First-principles data

Q: What does GGA-PBEsol give for W$_{3}$Nb [Pm$\bar{3}$n, cubic]?
A: The average volume per atom is 16 Å3/atom.

Task: estimate the GGA-PBEsol result for Mg$_{4}$NbPN$_{6}$ [Cm, monoclinic].
Answer: heat of formation -1.0 eV atom⁻¹

Q: What does GGA-PBEsol give for Rb$_{4}$AuI$_{3}$ [Cmmm, orthorhombic]?
A: The G$_{VRH}$ is 5.20 GPa, the Hill Young's modulus E$_{H}$ is 13.47 GPa, the Poisson's ratio (Voigt–Reuss–Hill average) is 0.295, the longitudinal sound speed in the polycrystalline material is 2.093 km s⁻¹ and the transverse wave speed c$_{T}$ in a polycrystalline solid is 1.128 km s⁻¹.

Task: estimate the r2SCAN+rVV10 result for ScZn$_{3}$InO$_{6}$ [R3m, rhombohedral] (under 4 GPa pressure).
Answer: average volume per atom 12 Å3/atom

Q: What does r2SCAN+rVV10 give for Sr$_{2}$MgI$_{6}$ [C2/m, monoclinic]?
A: The CBM effective mass is 0.40 m0.

Q: What does r²SCAN give for CdAl$_{2}$SeTe$_{3}$ [P1, triclinic] (lattice fixed to that of ZnAl$_{2}$SeTe$_{3}$)?
A: The frequency of the lowest Γ-point optical mode (negative values denote imaginary frequencies) is 53.70 cm⁻¹.

Task: estimate the AM05 result for Fe2SnPb [Imm2].
Answer: theoretical E$_{g}$ 0.0 eV

Task: estimate the DD-RSH-CAM result for ordered Ba$_{0.8}$Sr$_{0.2}$Te [I4/mmm, tetragonal].
Answer: theoretical min. direct gap 2.757 eV

Task: estimate the r²SCAN result for Hf2SnSiO8 [Cmm2] (on the lattice of Hf2SnTiO8) (remark: without LO-TO splitting).
Answer: maximum zone-center phonon frequency (no LO-TO splitting) 753 cm⁻¹

Q: What does GGA-PBEsol give for Ru2HfGe2 [I4/mmm]?
A: The C$_{33}$ is 301.2 GPa, the C$_{44}$ is 42.56 GPa, the Poisson's ratio (Voigt–Reuss–Hill average) is 0.368, the longitudinal sound speed in the polycrystalline material is 4.942 km s⁻¹, the transverse wave speed c$_{T}$ in a polycrystalline solid is 2.261 km s⁻¹ and the Debye temperature Θ$_{D}$ from the average sound velocity is 299.7 K.

Q: What does HSE give for ordered AgGaTe$_{1.5}$S$_{0.5}$ [C2, monoclinic]?
A: The average volume per atom is 28 Å3/atom.

Q: What does mBEEF give for IrNiSi$_{2}$ [Pmn2$_{1}$, orthorhombic]?
A: The density of states N(E) averaged over approximately E$_{F}$ ± 0.2 eV is 0.161 states/eV per atom.

Task: estimate the evGW0@r2SCAN result for Al$_{2}$TeSe$_{4}$ [I4/m, tetragonal] (-3% uniaxial deformation along [110], cell otherwise fixed).
Answer: theoretical min. direct gap 3.029 eV

Q: What does HSE give for CaTiSnO$_{5}$ [C2/c, monoclinic]?
A: The ρ is 4.458 g cm⁻³, the ⟨d$_{NN}$⟩ is 1.977 Å, the lattice parameter a is 6.924 Å, the unit-cell edge length b is 9.177 Å, the lattice constant c is 7.374 Å and the conventional unit cell angle β is 114.3 deg.

Task: estimate the r²SCAN result for BeZn$_{2}$CdSeTe$_{3}$ [Pm, monoclinic].
Answer: ρ 5.474 g cm⁻³, ⟨d$_{NN}$⟩ 2.491 Å, lattice parameter a 7.379 Å, unit-cell edge length b 4.219 Å, lattice constant c 7.398 Å and conventional unit cell angle β 109.9 deg

Q: What does r²SCAN give for IrPtSn4 [P4/mmm] (+1.6% biaxial strain in the (001) plane, other dimensions held)?
A: The strain energy is 9.243 meV per atom and the ⟨σ$_{∥}$⟩ (tension positive) is 4.053 GPa.